Calculated properties

amorphous form of InGaZnO4, 10 O atoms (those within 4 Å of the defect) at interstitial H (charge -1; as H on metal; nearest metals Ga at 1.6 Å, In at 2.5 Å, In at 2.8 Å, In at 3.1 Å and Ga at 3.2 Å) by r2SCAN meta-GGA (remark: not checked against measurements; a learned potential made the glass; usually not the lowest form at this charge; without the cell's charged background, about 0.2 eV higher per unit of positive charge) => average initial-state O 1s BE shift vs. the same atoms in the defect-free cell -0.18 eV